Computed values

Q: What does PBE0-D3(BJ)//ωB97X-D3(BJ) give for the gas-phase dissociation GaH3(NMe3) → GaH2(NMe3) + H (remark: not checked against measurements)?
A: The bond dissociation energy at 0 K is 3.42 eV.

Q: What does B2GP-PLYP-D3(BJ)//ωB97X-D3(BJ) give for cleavage of the TiCl$_{3}$–Br bond in gas-phase TiCl$_{3}$Br (remark: not checked against measurements)?
A: The bond dissociation energy at 0 K is 3.42 eV.